At the r2SCAN+U level, RbTlFeCrVO5(PO4) (space group C2/m) shows a density ρ of 4.46 g cm⁻³.